Simulation summary

crystal & symmetry & system & theory & remark & result & measured \\
\hline
LiTaN$_{2}$ & I$\bar{4}$2d & - & hybrid DFT (HSE06) & - & cell volume per atom 13.1 Å3/atom & - \\
TiGe & P63/mmc & - & DFT (LDA) & - & cell volume per atom 16.5 Å3/atom & - \\
Hf$_{3}$NbCN$_{3}$ & Immm & constrained to the Hf$_{3}$ZrCN$_{3}$ lattice & r2SCAN+SOC & - & DOS near E$_{F}$ (about ±0.2 eV) 0.285 states/eV per atom & - \\
FeNi$_{2}$S$_{4}$ & C2/m & - & r2SCAN+SOC & doubtful & DOS near E$_{F}$ (about ±0.2 eV) 0.421 states/eV per atom; maximum site-projected spin moment 3.344 μB; highest atom-resolved orbital moment m$_{L}$ in absolute value 0.044 μB & - \\
Hf$_{2}$TiAu$_{9}$ & P$\bar{3}$m1 & - & optB88-vdW & doubtful: it includes the strain energy of another functional's geometry & mixing energy relative to TiAu$_{3}$ and HfAu$_{3}$ in the Pm$\bar{3}$m structure -4.099 meV atom⁻¹ & - \\
Ag$_{2}$CdSiSe$_{3}$Te & Cm & -1.5% equibiaxial strain in (100) & SOGGA & - & cell volume per atom 25.5 Å3/atom & - \\
CuIn$_{3}$As$_{2}$Se$_{2}$ & P$\bar{4}$m2 & - & PET-OMat-S (machine-learned potential) & - & average lattice thermal conductivity at 300 K 6.475 W/m-K; lattice contribution to the thermal conductivity normal to the c axis at 300 K 6.965 W/m-K; c-axis phonon thermal conductivity κ$_{ph}$ at T = 300 K 5.495 W/m-K; Tr(κ$_{L}$)/3 at 300 K with zero isotopic mass variance 6.500 W/m-K & - \\
SrInO$_{6}$I & P312 & - & GAM & - & static relative permittivity 9.2 & - \\
ScAlO$_{3}$ & P2$_{1}$/m & - & mTASK & - & theoretical electronic band gap 6.66 eV & - \\
CoNiB2 & Amm2 & - & MACE-MPA-0 (machine-learned potential) & - & modulus of rigidity (Hill average) 113.0 GPa; Hill-averaged Young's modulus 295.1 GPa; ν (Hill average) 0.306; longitudinal sound speed in the polycrystalline material 7.424 km s⁻¹; v$_{t}$ (polycrystal) 3.925 km s⁻¹; Debye temperature Θ$_{D}$ from the average sound velocity 656.4 K & - \\
VTl2F4 & I4/mmm & +1.6% biaxial strain in the (001) plane & rMS-RPBEl & - & DOS near E$_{F}$ (about ±0.2 eV) 0.239 states/eV per atom; spin polarisation in the vicinity of the Fermi level 92.86 %; maximum site-projected spin moment 2.649 μB & - \\
MoAs2 & P-6m2 & - & DFT (LDA) & - & theoretical electronic band gap 0.00 eV & MoAs2 (C2/m): band gap = 0 eV (a metal, no gap) \\
Y$_{2}$HfAs$_{3}$ & P$\bar{3}$m1 & - & r2SCAN+SOC & - & formation energy per atom -1.60 eV/atom & - \\
Mg$_{3}$Hg$_{3}$Se$_{5}$Te & P3m1 & - & PBEsol0+SOC & - & cell volume per atom 27.8 Å3/atom & - \\
CuHg$_{2}$InSe$_{4}$ & I$\bar{4}$ & -0.5% equibiaxial strain in (001) & DFT (r2SCAN) & - & a 5.989 Å; unit-cell parameter c 11.98 Å; density 6.918 g/cm^3; mean nearest-neighbour (NN) spacing 2.502 Å; shortest center-to-vertex distance in the Hg coordination polyhedron 2.685 Å; maximum distance from Hg to its first-shell neighbors 2.686 Å & - \\
KCuCdS$_{2}$ & Cmme & - & DFT-PBEsol & - & ω$_{max}$(Γ) of the simulation cell 408.1 cm⁻¹ & - \\
Nb2TaMo3 & P2/m & - & DFT-PBEsol & without LO-TO splitting & ω$_{max}$(Γ) 245 cm⁻¹ & - \\
Au$_{3}$Al$_{2}$ & I4/mmm & - & DFT-PBEsol & - & ρλ along the c-axis 26.77 10⁻¹⁶ Ω m² & - \\
YNi4Sn & Cmmm & - & PET-OMat-S (machine-learned potential) & - & lowest optical-branch frequency at the BZ center (negative for an imaginary mode) 79.21 cm⁻¹ & - \\
Ag2Ge2Si2As5P & P1 & - & DFT (r2SCAN) & - & longitudinal sound speed in the polycrystalline material 4.652 km s⁻¹; v$_{t}$ (polycrystal) 2.418 km s⁻¹; Debye temperature Θ$_{D}$ from the average sound velocity 285.3 K & - \\
SrBiAsO6 & P312 & -2.4% biaxial strain in the (0001) plane & r2SCAN+D3(BJ) & - & total energy per atom referenced to zero strain 15.21 meV atom⁻¹; half-trace of the in-plane stress tensor (compression negative) -7.345 GPa & - \\
Mg3ZnSi2O8 & Cm & - & DFT (r2SCAN) & doubtful & hole effective mass (harmonic mean over directions) 2.112 m_0 & - \\
In3GaAlP5 & Cm & at 4 GPa & PET-OMat-S (machine-learned potential) & - & cell volume per atom 22.8 Å3/atom & - \\
ordered Ta$_{1.5}$Nb$_{0.5}$W & Cmm2 & - & DFT-PBEsol & - & longitudinal sound speed in the polycrystalline material 4.553 km s⁻¹; v$_{t}$ (polycrystal) 2.222 km s⁻¹; Debye temperature Θ$_{D}$ from the average sound velocity 289.7 K & - \\